Calculated properties

- Al32Ge15CS16 (P-4): r2SCANh theoretical E_g (with SOC) 1.81 eV, density 3.02 g cm⁻³, E_hull (compound itself excluded from the hull) 53 meV atom⁻¹
- Ti7GeNb8Sb8O48 (#1): r2SCANh theoretical E_g (with SOC) 3.31 eV, density 5.50 g cm⁻³, E_hull (compound itself excluded from the hull) 13 meV atom⁻¹
- La15ScMo8O48 (Cm): HSE06 theoretical E_g (with SOC) 4.99 eV, density 5.29 g cm⁻³, E_hull (compound itself excluded from the hull) 76 meV atom⁻¹
- Zn15SnTa8N24 (#1): HSEsol theoretical E_g (with SOC) 1.47 eV, density 7.92 g cm⁻³, E_hull (compound itself excluded from the hull) 57 meV atom⁻¹
- ordered Ge0.75Si0.25 (#115), temperature: 300, carriers: holes, doping: 19: r2SCAN's bands with HSE06's correction to the gap (with spin-orbit coupling) theoretical E_g (with SOC) 0.84 eV
- PbMg8Hg7Zn16S32 (P-42m): r2SCANh theoretical E_g (with SOC) 1.88 eV, density 4.58 g cm⁻³, E_hull (compound itself excluded from the hull) 46 meV atom⁻¹
- Gd15Bi16ScO48 (#146): HSE06 theoretical E_g (with SOC) 3.64 eV
- ordered BeSnSb0.125As1.5P0.375 (#5): r2SCANh theoretical E_g (with SOC) 1.22 eV, density 5.05 g cm⁻³, E_hull (compound itself excluded from the hull) 15 meV atom⁻¹